Simulation summary

Ti4InN (C2/m, #12), (30-2)-oriented surface
functional: r2SCAN
surface energy σ: 1.9 J/m2

Zr4CuSi (P4/mcc), (111) surface
functional: r2SCAN
WF: 3.7 eV

YZr4N6 (Cmcm, #63), (001)-oriented surface
functional: RPA, on RPBE's structures
RPA adsorption energy of CO: -1.43 eV

Y2MgGe2 (P4/mbm)
functional: PBEsol
bulk modulus: 79 GPa

La3Pd4Al4 (Immm)
functional: r2SCAN
bulk modulus: 93 GPa

Ca5Ac2 (I4/mmm, #139)
functional: r2SCAN
net spin moment: 0.0 μ_B/atom

YMo6Se8 (R-3), (10-11) surface
functional: r2SCAN
WF: 4.7 eV

Rb3AuSn4 (Pmmn), (120) surface
functional: r2SCAN
remark: may be polar
surface energy σ: 0.3 J/m2

SbAsSe3 (Pnma)
functional: the study of doping limits (r2SCAN+rVV10, against HSE06's band edges)
n-type Fermi-level pinning position below the conduction band edge: 0.20 eV
Fermi-level limit for hole doping, measured upward from the top of the valence band: 0.00 eV
minimum of the electron and hole doping limits: 0.00 eV

Ba4Sc3O10 (I4/mmm, #139)
functional: r2SCAN
degree of elongation of the equilibrium particle shape: 1
flatness of the Wulff construction: 1.32
Wulff-averaged surface energy: 0.648 J/m2
formation energy of a 5 nm nanoparticle: -2.945 eV/atom
sphericity of the Wulff shape: 0.89

galena (lead sulfide)
functional: HSE06
hole Fermi surface complexity factor (HSE06): 3.6
smallest principal hole effective mass (HSE06): 0.10 m₀
mh* in the heaviest direction (HSE06): 0.10 m₀
smallest HSE06 direct gap between the top two valence bands near the band edge: 2.05 eV
assured valence-band Fermi surface complexity factor Nv*K* from HSE06: 3.6
assured m*_DOS,h (HSE06): 0.24 m₀

Ag2Al2TeSe3 (C2, #5), (101)-oriented surface
functional: the study of adsorption in HSE06+D4 (starting from r2SCAN+rVV10's structures)
energy change on sulfur adsorption using the HSE06 hybrid functional with Grimme's D4 dispersion: 0.02 eV